YbHg2P2 in P-3m1; DFT (r2SCAN) (remark: without LO-TO splitting); highest-frequency Γ mode without LO–TO splitting 224 cm^-1
MnTe in P6_3/mmc, no. 194, -2% biaxial strain in the (0001) plane; DFT-LDA; electronic density of states near the Fermi level (within about 0.2 eV) 0.583 states/eV per atom; mean magnitude of the group velocity on the Fermi surface 2.549 10⁵ m/s; largest local magnetic moment (spin contribution) 3.407 μ_B; energy difference ΔE with respect to the unstrained lattice 4.840 meV per atom; mean in-plane stress (negative in compression) -1.867 GPa; vs expt.: unstrained MnTe (NiAs type, P63/mmc): ordered moment = 5 μB (for Mn)